r2SCAN+U run on CaFe2O4 (Fd-3m) finished: magnetic moment per atom = 0.0 μ_B/atom
DFT (r2SCAN) run on ZnMn2O4 (I41/a) finished: theoretical direct band gap = 0.90 eV; vs experimental value: ZnMn2O4 (spinel, I41/amd): band gap 1.7 eV (p-type)